Computed values

r²SCAN predicts that GeP2 (Pnma) has a magnetic moment per atom of 0.00 μB per atom.
r²SCAN gives the scandium boride Sc₃B (P6₃/mmc, no. 194) (remark: the magnetic order is undecided) a magnetic moment per atom of 0.31 μB per atom.